DFT results

DFT-r2SCAN run on an extra H atom in amorphous W2C, mean over cells, at the most stable site (remark: a learned potential made the glass) finished: d_NN of H = 1.93 Å, CN(H) = 3.7